Compound & Functional & Result \\
\hline
Y on Te's site in free-standing monolayer 2H-MoTe2 & HSE06 & most stable charge with Fermi level in mid gap 0.00 e; highest stable charge 1 e; lowest stable charge -1 e \\
Cl on S's site in free-standing monolayer MoS2 (2H) under 2% biaxial compression & r²SCAN+rVV10 & most stable charge with Fermi level in mid gap 1 e \\
N_S defect in a free-standing 2H-WS₂ monolayer & dielectric-dependent range-separated hybrid r²SCAN & most stable charge with Fermi level in mid gap -1 e; highest stable charge 1 e; lowest stable charge -1 e \\
C on N's site in free-standing monolayer h-BN & dielectric-dependent range-separated hybrid r²SCAN & most stable charge with Fermi level in mid gap 0.00 e; highest stable charge 1 e; lowest stable charge -1 e \\
substitutional I on the S site in freestanding 1T-HfS₂ monolayer & rev-vdW-DF2 & most stable charge with Fermi level in mid gap 1 e \\
one O adatom on unsupported puckered single-layer GeS & rev-vdW-DF2 & most stable charge with Fermi level in mid gap 0.00 e \\
free-standing puckered SnSe ML with Sn at one Se site & rev-vdW-DF2 & most stable charge with Fermi level in mid gap 0.00 e \\
intralayer interstitial Al in free-standing monolayer WSe₂ (2H phase) & HSE06 & most stable charge with Fermi level in mid gap 0.00 e; highest stable charge 1 e; lowest stable charge -1 e \\
free-standing GaS monolayer with Al at the Ga site & r²SCAN+rVV10 & most stable charge with Fermi level in mid gap 0.00 e \\